DFT results

compound; space group; theory; principal component of the electric field gradient at the molybdenum site [×10²¹ V/m²]; EFG asymmetry (Mo); magnitude of e²qQ/h at the Mo site [MHz]; highest nuclear quadrupole resonance frequency of molybdenum [MHz]
V5Mo4 intermetallic; I4/mmm; DFT (r2SCAN); 0.56; 0.36; 0.298; 0.087